MgV6O15 in Cm by r²SCAN → E_f -2.6 eV per atom
SrMo2O4 in P-1 by HSE06 → calculated Eg^dir 1.90 eV, density 6.39 g/cm^3, decomposition energy ΔEd (compound minus competing phases) 55 meV/atom
K2Mg3Te4 in Pm by r2SCAN+rVV10 → lowest zone-centre optical mode frequency 40 cm⁻¹, maximum phonon frequency ω_max at Γ (with NAC) 314 cm⁻¹, average frequency of the IR-active modes 84 cm⁻¹
Rb3KBa4Ti4Nb4O24 in R3m by r²SCAN (remark: without LO-TO splitting) → highest phonon wavenumber at q = 0 (without LO–TO splitting) 829 cm⁻¹
VF2 in Pbcn by HSE06 → max. atomic moment 2.29 μ_B, magnetization 0.00 T, energy gain of the FM state over the most stable alternative spin configuration -21 meV per magnetic atom
K3LiSi4 in Pnma, temperature: 300 by PBEsol → lattice thermal conductivity along the most conductive direction at 300 K from the Boltzmann transport equation with PBEsol 0.59 W/m·K, average κL at 300 K without isotope scattering (PBEsol, phonon BTE) 0.57 W/m·K, relative contribution of four-phonon processes to the scattering of heat-carrying modes at 300 K, from the Boltzmann transport equation with the PBEsol functional 10.0 %, mean free path at which the normalised cumulative κph reaches 0.5 at 300 K in PBEsol BTE calculations 8.0 nm, a-axis lattice thermal conductivity at 300 K (BTE, PBEsol) 0.59 W/m·K, BTE-calculated LTC parallel to the b axis at 300 K using the PBEsol functional 0.59 W/m·K
TbCuO3 in Pnma, double counting: following, kelvin: 600 by r2SCAN+DMFT at 600 K (remark: 4f levels left out) → minimum of the magnetic-ion character at the VBM and at the CBM (DMFT, 0 if gapless or if the gap is set by a wide band) 0.00 %
BaAcC4 in C2/m, start: r²SCAN by G₀W₀@r2SCAN → τe at 2 eV (G₀W₀) 2.6 fs, single-shot GW inelastic MFP of excited electrons at 2 eV 2.0 nm, single-shot GW inelastic MFP of excited electrons at 5 eV 0.7 nm
YZrRh in Pnma, (112) face by PBEsol → WF 3.6 eV
Sc4GeS3 in P4/mmm, spin-orbit: if heavy by anisotropic Eliashberg theory in r2SCAN → Tc (anisotropic Eliashberg, r2SCAN, any SOC correction included) 3.6 K
W7Se6S8 in P-62c by TASK → calculated Eg^dir − Eg (TASK) 0.23 eV
Li3Zn2Sn4 in P63/mmc by r²SCAN → mean linear thermal expansion coefficient at 300 K within the full quasi-harmonic approximation (r2SCAN) 20.4 ×10⁻⁶ K⁻¹, degree of cancellation of the positive thermal expansivity contribution by negative-γ phonon modes at T = 300 K (r2SCAN meta-GGA) 0.00 %, product of the modulus of elasticity E and the squared mean coefficient of linear thermal expansion at 300 K from r²SCAN 25.8 J/(m³ K²)